copper vanadium antimonide (Cu3V2Sb4) (P6_3/mmc) was studied in GGA-PBE, where its unit-cell edge length a equals 8.582 Å and its c lattice constant equals 5.300 Å.